Computed values

Compound; Space group; System; experiment; Method; Remark; Result
Zr4MgN5; Immm; -; -; PET-MAD-S 1.6 (machine-learned potential); -; ΔHf -1.86 eV per atom
Al2Zr2Sc4SiC; I4/mmm; uniaxial [100] strain of -2.4%; -; DFT-PBEsol; -; calculated electronic band gap 0.00 eV
Zn3HgSSe3; Pm; -; -; DFT-PBEsol; -; me* 0.07 m0
Ga4Zn3Sr2Si; P-4m2; under biaxial strain of -0.8% in the (001) plane; -; DFT-r2SCAN; -; strain component in the direction normal to (001) 0.633 %
In7AlN8; Amm2; -; -; DFT-PBEsol; without LO-TO splitting; highest phonon wavenumber at q = 0 (without LO–TO splitting) 612 1/cm
AlAgGeO4; I-4; under biaxial strain of +1.2% in the (001) plane; -; DFT-r2SCAN; -; "total energy per atom referenced to zero strain 1.047 meV atom⁻¹; average in-plane normal stress (+ tensile, − compressive) 1.027 GPa"
Sr3Bi2O4Te2; R-3m; -; -; DD-RSH-CAM+SOC; -; calculated electronic band gap 0.88 eV
carbon dioxide; R-3c; pressure: 0.5 GPa; -; HSE06+D3; -; calculated electronic band gap 8.43 eV
WCo2Cu; I4/mmm; -; -; DFT-PBEsol; -; "elastic stiffness c13 239.5 GPa; elastic stiffness c33 375.0 GPa; elastic stiffness c44 165.3 GPa; νH 0.314; aggregate compressional wave velocity VP 5.772 km s⁻¹; vt (polycrystal) 3.006 km s⁻¹"
bcc Fe; Im-3m; -; ordered moment 2.175 μB (α, for Fe, 300 K, spin moment); MVS; -; "near-Fermi-level density of states (DOS, window half-width ≈ 0.2 eV) 0.619 states/eV per atom; mean carrier speed at the Fermi energy 5.051 10⁵ m/s; spin polarization around the Fermi energy -63.02 %; maximum local spin moment 2.677 μ_B"
Ga2In5PSb6; R3m; under biaxial strain of +1% in the (0001) plane; -; MACE-MPA-0+D3(BJ) (machine-learned potential); -; cell volume per atom 32.0 Å³/atom
magnesium hexafluorotitanate; P-31c; uniaxial [0001] strain of +3%, laterally clamped; -; DFT-HSE06; -; calculated electronic band gap 6.93 eV
TiHfPb2O6; Fm-3m; -; -; DFT-r2SCAN; -; calculated direct band gap 2.975 eV
Sb2TeO6; Ccce; -; -; SCAN; -; "strong-absorption edge at α = 10 × 10⁴ cm⁻¹ 2.552 eV; optical reflectivity at a wavelength of 589 nm 23.45 %; optical constant n at 589 nm 2.877; extinction coefficient κ (λ = 589 nm) 0.045; optical constant n at 193 nm 2.140; extinction coefficient κ (λ = 193 nm) 1.572"
GeSi8C; R3m; -; -; DFT-PBEsol; without LO-TO splitting; highest phonon wavenumber at q = 0 (without LO–TO splitting) 720 1/cm
Ni5PtFeMn; Amm2; -; -; DFT-PBEsol; -; "aggregate compressional wave velocity VP 5.771 km s⁻¹; vt (polycrystal) 3.138 km s⁻¹; elastic-constant Debye temperature TD 463.0 K"